First-principles data

formula & system & method & remark & transition-state Bader charge of the reacting Si atom [e] & transition-state Bader charge of the reacting H atom [e] \\
\hline
amorphous SiO2 with 4.1 OH/nm² & reaction C5H9O2* + H2O → tBuCOOH + OH* at a full inhibitor layer of pivalic acid (bound by tBuCOOH + OH* → C5H9O2* + H2O; 2.8 per nm²), cell footprint 1.45 nm² & r2SCAN+rVV10 & one patch of a glass that a learned potential made; the slab has a lower form & 3.34 & 0.66 \\